Relaxed structures from a DFT study of interstitial Na at the threading mixed (a+c) dislocation in GaN (P63mc)

They can include metastable forms and reference structures, such as a clean host or a free molecule. Learned potentials proposed many of the starting structures, and made any amorphous part.

The defect in the dipole's cell (Ga336N336Na, charge -2, net moment 1 μB), relaxed in r2SCAN:
673
Lattice="19.2073 -19.3712 2.4399 18.9034 19.3712 -3.2153 0 0 10.3674" pbc="T T T"
N 21.735 9.213 -1.753
N 17.024 11.981 -1.793
N 23.371 11.989 -1.76
N 20.22 11.977 -1.705
N 15.736 14.823 -1.591
N 18.859 14.763 -1.555
N 21.996 14.758 -1.58
Ga 28.05 7.447 -1.501
Ga 13.724 10.145 -1.548
Ga 15.314 7.285 -1.374
Ga 26.465 10.16 -1.356
N 20.688 17.541 -1.358
N 17.527 17.581 -1.317
Ga 24.923 7.423 -1.195
Ga 16.927 10.111 -1.232
Ga 23.32 10.155 -1.155
Ga 15.427 12.949 -1.204
Ga 24.965 12.913 -1.156
Ga 26.625 4.716 -1.137
Ga 18.56 7.347 -1.124
Ga 21.766 7.388 -1.074
Ga 20.14 10.129 -1.112
Ga 18.63 12.896 -1.052
Ga 23.506 4.655 -0.95
Ga 21.814 12.905 -1.041
Ga 20.334 4.615 -0.917
Ga 20.449 15.675 -0.857
Ga 28.596 2.085 -0.822
Ga 17.306 15.698 -0.843
Ga 22.274 1.875 -0.665
Ga 25.424 1.938 -0.739
Ga 32.229 1.241 -0.568
Ga 19.121 1.83 -0.64
Ga 19.14 18.46 -0.626
Ga 30.334 -0.534 -0.526
Ga 35.399 1.016 -0.541
N 32.575 4.782 -0.353
N 7.077 4.636 -0.281
Ga 12.851 0.552 -0.135
Ga 34.177 3.783 -0.08
N 10.346 4.577 -0.125
N 8.846 7.373 -0.084
Ga 28.904 -3.28 0.021
Ga 9.893 0.846 0.032
Ga 3.599 0.924 0.091
Ga 6.753 0.916 0.058
N 10.497 10.138 0.056
N 12.12 7.311 0.213
Ga 16.765 -3.796 0.302
Ga 5.452 3.696 0.276
Ga 8.659 3.668 0.33
N 29.562 4.798 0.269
N 13.712 4.411 0.391
Ga 7.203 6.46 0.443
N 27.989 7.47 0.438
N 13.777 10.092 0.428
Ga 11.925 3.585 0.542
Ga 10.429 6.412 0.628
N 15.354 7.256 0.599
N 26.42 10.182 0.588
N 12.207 -4.773 0.734
Ga 31.195 4.073 0.729
N 16.948 10.115 0.735
Ga 15.388 -6.586 0.831
N 26.599 4.693 0.805
N 18.581 7.33 0.839
N 24.901 7.419 0.75
N 20.14 10.135 0.845
N 23.298 10.167 0.795
N 24.918 12.946 0.792
N 15.423 12.955 0.766
N 10.653 -7.441 0.896
Ga 31.452 -6.368 0.917
N 17.141 4.498 0.932
Ga 29.613 6.602 0.892
N 21.769 7.378 0.879
Ga 12.091 9.191 0.854
N 18.618 12.918 0.909
N 21.785 12.93 0.913
N 20.363 4.585 1.042
N 23.516 4.633 1
Ga 13.68 6.286 1.014
Ga 13.845 -9.273 1.08
N 28.641 2.011 1.129
Ga 28.029 9.271 1.072
Ga 13.784 11.937 1.131
N 17.243 15.736 1.113
N 20.397 15.714 1.095
N 31.732 -4.456 1.182
Ga 13.843 -4.032 1.184
N 33.58 -1.628 1.182
N 25.453 1.904 1.216
Ga 15.313 9.136 1.212
N 7.571 -7.392 1.255
Ga 12.283 -6.581 1.343
N 9.244 -4.671 1.282
N 16.001 1.635 1.348
N 19.15 1.783 1.318
N 22.303 1.844 1.29
Ga 26.51 6.533 1.315
N 19.096 18.505 1.327
N 30.305 -0.539 1.398
N 35.399 1.049 1.414
N 32.252 1.315 1.37
Ga 28.202 3.839 1.395
Ga 16.966 6.388 1.415
Ga 18.532 9.196 1.436
Ga 24.893 9.248 1.357
Ga 16.974 11.977 1.427
Ga 10.701 -9.242 1.511
N 6.199 -4.612 1.526
Ga 33.385 -3.547 1.492
N 27.267 -0.774 1.488
Ga 23.375 6.485 1.521
Ga 21.734 9.225 1.479
Ga 20.192 11.974 1.523
Ga 23.367 11.989 1.475
N 11.203 -1.987 1.564
N 21.03 -0.956 1.617
N 24.168 -0.906 1.551
Ga 15.594 3.515 1.584
Ga 20.196 6.451 1.556
Ga 15.558 14.812 1.616
N 8.077 -1.852 1.7
N 14.742 -1.374 1.691
N 17.871 -1.055 1.702
Ga 18.804 3.655 1.737
Ga 25.125 3.753 1.66
Ga 18.789 14.744 1.669
Ga 21.959 14.746 1.652
Ga 9.18 -6.506 1.796
N 26.034 -3.663 1.813
N 29.04 -3.409 1.831
N 4.934 -1.831 1.799
N 12.828 0.573 1.795
Ga 21.988 3.706 1.751
Ga 10.845 -3.823 1.859
N 22.925 -3.703 1.865
Ga 35.211 -0.835 1.882
Ga 27.107 1.083 1.929
N 34.147 3.86 1.853
Ga 17.486 17.544 1.908
Ga 20.651 17.519 1.869
N 19.815 -3.747 1.981
Ga 32.126 -0.632 1.953
N 3.619 0.946 2.046
N 6.772 0.941 2.012
N 9.901 0.882 1.983
Ga 20.776 0.918 2.046
Ga 23.932 0.965 1.991
Ga 30.362 1.441 2.009
N 23.078 -14.723 2.137
N 21.589 -6.492 2.145
N 24.771 -6.469 2.092
Ga 17.649 0.834 2.092
N 19.918 -14.711 2.219
N 24.819 -11.976 2.238
N 23.249 -9.235 2.227
N 28.023 -6.434 2.203
N 16.74 -3.882 2.237
Ga 7.796 -3.707 2.157
Ga 28.934 -1.578 2.216
Ga 14.649 0.583 2.244
Ga 33.864 2.001 2.177
N 5.47 3.717 2.233
N 21.627 -11.982 2.269
N 20.079 -9.253 2.345
N 26.463 -9.217 2.272
Ga 4.682 -3.689 2.298
Ga 22.653 -1.833 2.316
Ga 25.803 -1.778 2.251
N 8.682 3.7 2.292
N 16.792 -14.656 2.418
N 18.473 -11.972 2.443
N 18.452 -6.542 2.353
Ga 19.512 -1.881 2.406
Ga 12.868 -1.383 2.399
Ga 9.716 -0.998 2.393
N 7.215 6.474 2.403
Ga 16.367 -2.035 2.52
Ga 3.39 -0.918 2.54
Ga 6.548 -0.926 2.477
N 11.947 3.598 2.495
N 31.071 3.763 2.542
Ga 19.649 -18.439 2.59
N 16.93 -9.262 2.619
Ga 21.418 -4.628 2.638
Ga 24.535 -4.594 2.566
Ga 27.699 -4.529 2.551
N 10.459 6.43 2.595
Ga 11.564 1.711 2.706
Ga 8.397 1.823 2.731
Ga 5.231 1.852 2.736
Ga 21.491 -15.679 2.754
N 15.336 -11.939 2.767
Ga 23.204 -7.382 2.792
Ga 26.409 -7.342 2.816
N 15.33 -6.565 2.769
N 31.395 -6.627 2.827
Ga 18.349 -4.687 2.835
Ga 2.072 1.851 2.779
N 29.55 6.537 2.829
N 12.114 9.195 2.832
Ga 18.359 -15.66 2.881
Ga 23.222 -12.908 2.854
Ga 21.684 -10.157 2.924
Ga 24.858 -10.132 2.881
Ga 20.065 -7.416 2.926
Ga 7.098 4.609 2.944
Ga 32.679 4.677 2.894
Ga 20.066 -12.915 2.956
Ga 28.064 -10.143 3
N 13.786 -9.244 3.019
N 13.719 -3.779 3.008
N 13.743 6.307 2.992
N 27.98 9.24 3.012
Ga 18.544 -10.167 3.119
Ga 29.655 -7.364 3.11
Ga 31.556 -4.631 3.14
Ga 10.36 4.536 3.091
Ga 8.834 7.357 3.139
N 13.755 12.048 3.081
Ga 16.94 -12.888 3.199
N 12.209 -11.898 3.212
Ga 16.955 -7.445 3.229
N 15.331 9.169 3.185
N 12.216 -6.528 3.282
Ga 15.301 -4.726 3.324
N 28.104 3.742 3.335
N 26.456 6.488 3.258
N 24.867 9.23 3.303
Ga 10.441 10.125 3.298
N 16.992 6.38 3.381
Ga 12.085 7.301 3.423
N 18.545 9.2 3.397
N 21.73 9.216 3.432
N 16.988 12.009 3.395
N 23.366 11.991 3.424
Ga 15.411 -10.148 3.457
N 10.644 -9.209 3.451
N 33.278 -3.532 3.483
N 15.549 3.519 3.529
Ga 29.705 4.741 3.516
N 20.19 6.431 3.513
N 23.346 6.454 3.471
N 20.206 11.984 3.48
Ga 13.834 -12.807 3.614
N 25.067 3.697 3.606
Ga 13.768 4.43 3.635
N 18.822 14.77 3.624
N 21.981 14.76 3.603
N 15.596 14.892 3.596
Ga 13.838 -7.449 3.677
N 9.117 -6.464 3.739
N 18.772 3.624 3.695
N 21.945 3.664 3.705
Ga 28.05 7.446 3.682
Ga 13.694 10.154 3.66
N 10.743 -3.738 3.793
N 35.159 -0.808 3.827
Ga 15.307 7.292 3.814
Ga 26.464 10.16 3.828
N 20.685 17.543 3.823
Ga 12.27 -10.112 3.881
N 32.112 -0.626 3.893
N 23.877 0.914 3.947
N 27.055 1.01 3.888
N 30.291 1.317 3.947
N 17.527 17.594 3.865
Ga 12.355 -4.728 3.981
N 17.605 0.791 4.041
N 20.728 0.868 3.999
Ga 26.625 4.714 4.047
Ga 24.922 7.423 3.989
Ga 16.912 10.128 3.95
Ga 23.317 10.156 4.029
Ga 24.962 12.914 4.028
Ga 15.38 12.99 3.986
Ga 10.718 -7.419 4.141
N 7.724 -3.657 4.101
N 33.855 2.075 4.125
Ga 17.087 4.557 4.146
Ga 18.555 7.354 4.06
Ga 21.764 7.39 4.11
Ga 20.134 10.133 4.072
Ga 18.613 12.903 4.137
Ga 21.807 12.906 4.143
N 4.624 -3.647 4.247
N 25.75 -1.827 4.211
N 28.885 -1.681 4.156
N 14.614 0.553 4.176
Ga 23.506 4.655 4.234
N 22.601 -1.884 4.27
N 12.816 -1.315 4.333
Ga 20.332 4.618 4.267
Ga 17.269 15.712 4.329
Ga 20.432 15.677 4.323
N 19.461 -1.938 4.36
Ga 33.518 -1.783 4.391
N 6.488 -0.878 4.431
N 9.655 -0.946 4.351
Ga 25.427 1.932 4.446
Ga 28.597 2.074 4.36
N 19.665 -18.412 4.546
Ga 7.595 -7.39 4.497
Ga 9.273 -4.692 4.528
N 24.482 -4.637 4.521
N 27.585 -4.608 4.502
N 16.365 -2.116 4.469
N 3.338 -0.874 4.493
Ga 19.12 1.831 4.544
Ga 22.274 1.876 4.518
N 21.357 -4.675 4.587
Ga 35.367 0.973 4.631
Ga 32.221 1.217 4.605
Ga 15.975 1.733 4.568
Ga 19.144 18.463 4.561
N 21.502 -15.658 4.707
N 23.165 -7.405 4.746
Ga 27.264 -0.768 4.732
Ga 30.317 -0.555 4.661
N 11.499 1.792 4.663
N 2.024 1.894 4.731
N 5.187 1.895 4.69
N 8.354 1.872 4.687
N 18.356 -15.633 4.829
N 23.222 -12.896 4.807
N 24.849 -10.138 4.838
N 26.373 -7.377 4.777
N 18.266 -4.75 4.778
Ga 6.187 -4.624 4.764
N 30.676 -4.623 4.835
Ga 11.153 -2.068 4.8
Ga 21.008 -0.915 4.846
Ga 24.15 -0.873 4.779
N 32.578 4.776 4.829
N 20.051 -12.903 4.904
N 21.66 -10.16 4.874
N 20.009 -7.442 4.873
Ga 29.07 -3.511 4.908
Ga 8.046 -1.88 4.929
Ga 14.717 -1.28 4.931
Ga 17.851 -0.986 4.925
N 7.078 4.641 4.905
N 28.065 -10.157 4.967
Ga 4.902 -1.85 5.028
Ga 12.85 0.553 5.049
N 16.907 -12.868 5.14
N 18.502 -10.171 5.063
N 29.587 -7.416 5.06
Ga 22.905 -3.671 5.1
Ga 26.021 -3.625 5.06
Ga 34.175 3.768 5.101
N 10.346 4.584 5.061
N 8.851 7.39 5.106
N 16.88 -7.481 5.171
Ga 19.802 -3.706 5.218
Ga 9.891 0.848 5.217
Ga 6.751 0.917 5.242
Ga 18.128 -17.495 5.309
Ga 24.746 -6.443 5.314
N 15.179 -4.82 5.261
Ga 3.594 0.924 5.275
N 10.502 10.187 5.267
Ga 23.111 -14.752 5.368
N 15.352 -10.169 5.397
Ga 21.585 -6.466 5.377
Ga 27.95 -6.404 5.412
N 12.121 7.331 5.396
Ga 19.964 -14.753 5.456
Ga 21.656 -11.994 5.504
Ga 24.829 -11.985 5.466
Ga 23.254 -9.224 5.459
Ga 26.447 -9.21 5.495
Ga 16.761 -3.795 5.486
Ga 5.452 3.698 5.461
Ga 8.659 3.672 5.514
N 29.565 4.794 5.453
N 13.766 -12.849 5.552
Ga 20.104 -9.244 5.583
N 13.759 -7.488 5.615
Ga 18.471 -6.512 5.594
N 13.709 4.422 5.575
Ga 7.208 6.469 5.63
N 27.99 7.468 5.622
N 13.742 10.18 5.624
Ga 16.863 -14.713 5.659
Ga 18.523 -11.992 5.683
Ga 11.925 3.591 5.727
N 12.205 -10.144 5.82
Ga 31.179 -6.498 5.788
Ga 10.431 6.423 5.812
N 15.342 7.285 5.783
N 26.42 10.181 5.772
Ga 16.976 -9.272 5.862
N 12.204 -4.774 5.918
Ga 31.199 4.068 5.911
N 24.902 7.418 5.934
N 16.943 10.128 5.914
N 15.425 13.001 5.947
Ga 15.402 -11.979 6.01
Ga 15.386 -6.586 6.015
N 26.6 4.692 5.988
N 18.577 7.334 6.022
Ga 12.088 9.217 6.044
N 20.139 10.134 6.028
N 23.298 10.165 5.978
N 24.92 12.945 5.976
N 10.651 -7.442 6.08
N 17.137 4.506 6.115
Ga 29.615 6.599 6.075
N 21.769 7.377 6.063
N 18.62 12.92 6.096
N 21.787 12.928 6.096
N 20.363 4.586 6.225
N 23.518 4.631 6.183
Ga 13.678 6.298 6.199
Ga 13.69 12.099 6.241
Ga 13.844 -9.274 6.264
N 33.607 -1.566 6.347
N 28.647 2.008 6.313
Ga 28.03 9.269 6.256
N 20.429 15.717 6.275
N 17.334 15.756 6.277
N 7.568 -7.392 6.439
Ga 13.84 -4.033 6.369
N 25.46 1.896 6.402
Ga 15.294 9.18 6.391
Ga 12.278 -11.939 6.456
Ga 12.281 -6.581 6.527
N 9.241 -4.671 6.466
N 32.249 1.346 6.544
N 16.002 1.638 6.531
N 19.15 1.784 6.502
N 22.305 1.843 6.474
Ga 26.511 6.532 6.498
Ga 24.894 9.246 6.54
N 19.121 18.515 6.512
Ga 31.086 -3.897 6.556
N 30.329 -0.541 6.589
N 35.404 1.078 6.584
Ga 28.203 3.838 6.577
Ga 16.959 6.4 6.597
Ga 18.526 9.2 6.619
Ga 16.961 11.983 6.607
Ga 10.7 -9.243 6.694
N 6.194 -4.612 6.709
N 11.202 -1.986 6.748
N 24.178 -0.907 6.734
N 27.286 -0.797 6.677
Ga 20.193 6.453 6.739
Ga 23.375 6.484 6.704
Ga 21.733 9.224 6.662
Ga 20.193 11.971 6.706
Ga 23.369 11.987 6.658
N 21.035 -0.957 6.801
Ga 15.597 3.518 6.769
Ga 25.128 3.749 6.842
Ga 21.977 14.744 6.835
Ga 15.688 14.831 6.826
N 29.2 -3.441 6.894
N 8.075 -1.851 6.884
N 14.744 -1.373 6.875
N 17.873 -1.055 6.885
Ga 18.803 3.658 6.92
Ga 21.988 3.706 6.935
Ga 18.836 14.745 6.854
Ga 9.179 -6.506 6.98
Ga 10.843 -3.822 7.043
N 26.107 -3.65 7.018
Ga 33.395 -3.396 6.969
N 4.931 -1.83 6.982
N 12.829 0.575 6.979
N 34.148 3.871 7.036
N 22.949 -3.702 7.052
Ga 35.234 -0.794 7.061
Ga 32.153 -0.583 7.138
Ga 27.118 1.074 7.106
Ga 20.666 17.52 7.053
Ga 17.513 17.555 7.087
N 19.824 -3.747 7.166
N 3.62 0.948 7.229
N 6.772 0.942 7.195
N 9.901 0.883 7.167
Ga 20.777 0.918 7.23
Ga 23.935 0.964 7.175
Ga 30.368 1.462 7.198
N 18.077 -17.449 7.259
N 23.076 -14.723 7.322
N 21.592 -6.491 7.329
N 24.776 -6.464 7.273
Ga 7.793 -3.707 7.34
Ga 28.947 -1.599 7.345
Ga 17.65 0.834 7.275
N 19.911 -14.719 7.404
N 24.821 -11.971 7.423
N 23.251 -9.232 7.412
N 28.015 -6.396 7.377
N 16.744 -3.882 7.421
Ga 25.808 -1.773 7.442
Ga 14.65 0.584 7.427
Ga 33.869 2.015 7.364
N 5.474 3.722 7.417
N 21.626 -11.983 7.454
N 20.079 -9.253 7.53
N 26.468 -9.202 7.457
N 18.453 -6.542 7.537
Ga 4.675 -3.689 7.48
Ga 22.66 -1.832 7.5
N 8.684 3.703 7.476
N 16.788 -14.664 7.601
N 18.472 -11.975 7.627
Ga 19.516 -1.881 7.59
Ga 12.868 -1.381 7.582
Ga 9.716 -0.997 7.576
N 7.228 6.49 7.588
N 31.312 -6.335 7.748
Ga 24.573 -4.589 7.739
Ga 27.795 -4.499 7.725
Ga 16.369 -2.034 7.704
Ga 3.39 -0.917 7.723
Ga 6.547 -0.925 7.66
N 11.947 3.6 7.68
N 31.07 3.766 7.727
Ga 19.639 -18.446 7.774
N 16.93 -9.263 7.803
Ga 21.433 -4.626 7.821
N 10.465 6.438 7.778
Ga 21.488 -15.681 7.938
Ga 11.564 1.713 7.889
Ga 8.397 1.826 7.915
Ga 5.233 1.856 7.919
Ga 23.223 -12.907 8.038
N 15.337 -11.942 7.951
Ga 23.21 -7.376 7.976
Ga 26.422 -7.323 8
N 15.332 -6.566 7.953
Ga 18.355 -4.687 8.018
Ga 2.074 1.854 7.962
N 29.551 6.54 8.012
N 12.134 9.203 8.016
Ga 18.35 -15.674 8.062
Ga 20.064 -12.919 8.139
Ga 21.686 -10.156 8.107
Ga 24.864 -10.125 8.065
Ga 20.067 -7.415 8.11
Ga 7.103 4.618 8.127
Ga 32.679 4.681 8.079
Ga 28.073 -10.115 8.197
N 13.787 -9.245 8.203
N 13.722 -3.78 8.192
N 13.745 6.308 8.176
N 27.981 9.241 8.196
N 13.821 12.027 8.24
Ga 18.544 -10.169 8.302
Ga 29.714 -7.253 8.26
Ga 10.36 4.541 8.274
Ga 8.852 7.385 8.321
Ga 16.939 -12.893 8.382
N 12.21 -11.9 8.396
Ga 16.957 -7.446 8.413
N 26.457 6.489 8.441
N 15.353 9.155 8.36
N 12.217 -6.529 8.466
Ga 15.304 -4.727 8.507
N 28.104 3.746 8.516
N 24.869 9.23 8.486
Ga 10.502 10.21 8.458
Ga 15.412 -10.15 8.64
N 10.645 -9.211 8.635
N 16.998 6.374 8.562
Ga 12.087 7.307 8.607
N 18.557 9.189 8.58
N 15.551 3.518 8.714
Ga 29.704 4.745 8.699
N 20.194 6.427 8.696
N 23.348 6.453 8.654
Ga 13.836 -12.811 8.797
N 33.537 -3.367 8.841
N 25.067 3.699 8.788
Ga 13.769 4.428 8.817
Ga 13.839 -7.45 8.86
N 9.119 -6.466 8.922
N 18.774 3.622 8.878
N 21.947 3.662 8.888
N 10.746 -3.739 8.976
N 35.232 -0.728 9.009
Ga 12.271 -10.114 9.064
N 32.14 -0.589 9.076
N 23.878 0.913 9.13
N 27.055 1.022 9.063
N 30.294 1.334 9.133
Ga 12.358 -4.729 9.165
Na 31.561 -4.369 9.249
N 17.606 0.79 9.224
N 20.73 0.866 9.183
Ga 10.719 -7.421 9.325
N 7.729 -3.658 9.284
N 28.897 -1.663 9.312
N 33.865 2.093 9.314
Ga 17.09 4.554 9.329
N 4.636 -3.647 9.429
N 25.761 -1.822 9.398
N 14.615 0.552 9.359
N 19.464 -1.939 9.543
N 22.607 -1.886 9.453
N 12.817 -1.316 9.516
N 9.657 -0.947 9.534
Ga 33.613 -1.658 9.605
N 6.493 -0.878 9.614
N 19.666 -18.408 9.729
Ga 7.596 -7.391 9.681
Ga 9.276 -4.694 9.711
N 24.51 -4.641 9.692
N 27.719 -4.564 9.687
N 16.367 -2.117 9.652
N 3.349 -0.872 9.676
N 21.369 -4.675 9.769
Ga 15.976 1.731 9.752
N 11.5 1.789 9.846
N 21.505 -15.655 9.89
N 23.184 -7.398 9.93
Ga 6.194 -4.626 9.947
Ga 27.255 -0.732 9.917
N 2.033 1.898 9.915
N 5.19 1.894 9.872
N 8.356 1.87 9.87
N 18.359 -15.624 10.009
N 23.229 -12.89 9.991
N 24.866 -10.124 10.022
N 26.427 -7.344 9.967
N 18.271 -4.75 9.96
Ga 11.155 -2.069 9.983
Ga 21.01 -0.917 10.03
Ga 24.151 -0.872 9.968
N 20.055 -12.898 10.087
N 21.667 -10.156 10.057
N 20.017 -7.44 10.056
Ga 8.05 -1.882 10.112
Ga 14.719 -1.281 10.114
Ga 17.852 -0.987 10.109
N 18.506 -10.168 10.246
N 28.103 -10.107 10.159
Ga 26.032 -3.627 10.235
Ga 4.909 -1.851 10.212
N 16.909 -12.864 10.323
N 29.772 -7.246 10.259
Ga 22.918 -3.674 10.281
N 16.884 -7.48 10.355
N 15.181 -4.82 10.444
Ga 19.809 -3.707 10.4
Ga 18.133 -17.483 10.49
Ga 24.771 -6.441 10.502
Ga 19.967 -14.748 10.639
Ga 23.115 -14.748 10.551
Ga 24.837 -11.976 10.649
N 15.353 -10.167 10.58
Ga 23.262 -9.22 10.642
Ga 21.595 -6.466 10.561
Ga 28.037 -6.393 10.61
N 13.766 -12.847 10.736
Ga 21.66 -11.99 10.687
Ga 26.466 -9.191 10.679
Ga 16.865 -14.708 10.843
Ga 20.108 -9.243 10.766
N 13.761 -7.487 10.799
Ga 18.475 -6.512 10.778
Ga 18.526 -11.989 10.866
N 12.207 -10.142 11.003
Ga 16.978 -9.271 11.045
Ga 15.402 -11.977 11.193
Ga 12.278 -11.937 11.639
N 18.1 -17.423 12.443
